Computed values

## La2GaSi in P21/m
DFT-r2SCAN results
resistivity times mean free path along worst axis: 135 ×10⁻¹⁶ Ω m²

## trigonal gadolinium trihydride in P-3c1
DFT-r2SCAN results
bulk modulus: 78 GPa
expt.: bulk modulus 80 GPa (hcp, pressure derivative fixed at 4, X-ray compression)

## trigonal SrZnSnF6 in P312
DFT-r2SCAN results
electrons per atom (filled shells, Zn 3d): 10
band centre from the valence band top (filled shells, Zn 3d): -4.53 eV
electrons per atom (filled shells, Sn 5s): 1.9
band centre from the valence band top (filled shells, Sn 5s): -3.34 eV
electrons per atom (filled shells, Sn 5p): 0.7
band centre from the valence band top (filled shells, Sn 5p): -4.54 eV

## cubic K6PbI8 in Fm-3m
r²SCAN+rVV10 results
nearest neighbours (Pb–I): 3.26 Å
nearest neighbours (K–I): 3.48 Å

## tetragonal MoNi12Ga3 in P4/mmm
DFT-r2SCAN results
electrons per atom (filled shells, Mo 4d): 5.3
band centre from the Fermi level (filled shells, Mo 4d): -3.90 eV
electrons per atom (filled shells, Ni 3d): 8.8
band centre from the Fermi level (filled shells, Ni 3d): -2.10 eV
electrons per atom (filled shells, Ga 4s): 1.3
band centre from the Fermi level (filled shells, Ga 4s): -7.54 eV

## Nb2Ni2Ir in P4/mbm
DFT-r2SCAN results
interband ε2 (3 eV): 30
interband ε2 (5 eV): 12

## SrTiTaIr2 in I-4m2
DFT-r2SCAN results
plasma frequency: 3.01 eV
rms Fermi velocity: 3.27 ×10⁵ m/s
resistivity times mean free path: 18.8 ×10⁻¹⁶ Ω m²
lowest plasma frequency: 2.92 eV
highest plasma frequency: 3.18 eV
resistivity times mean free path along best axis: 15.0 ×10⁻¹⁶ Ω m²

## monoclinic SrCaAl in C2/m
DFT-r2SCAN results
electrons per atom (filled shells, Al 3p): 3.1
band centre from the Fermi level (filled shells, Al 3p): -1.45 eV

## La4AgSe2S in P2/m
r²SCAN+rVV10 results
absorption of a small sphere in water (400 to 700 nm): 27 μm²/μm³
absorption of a small sphere in water (700 to 1350 nm): 9.4 μm²/μm³

## monoclinic FeSbTe in P2_1/c
DFT-HSE06 results
calculated band gap: 0.00 eV

## cubic GdCu4In in F-43m
DFT-r2SCAN results
remark: metallic, and in good metals electrons carry most of the heat
bulk over shear modulus: 2.08
longitudinal sound speed: 4.47 km/s
transverse sound speed: 2.42 km/s
mean sound speed: 2.70 km/s
Debye temperature: 321 K
minimum lattice thermal conductivity: 0.83 W/(m K)

## orthorhombic Mn2Co3Ga in Cmmm
DFT-r2SCAN results
shear modulus: 99.5 GPa
Young's modulus: 249 GPa
Poisson ratio: 0.25
density: 8.36 g/cm³
hydrostatic bulk modulus: 165 GPa
universal anisotropy index: 0.96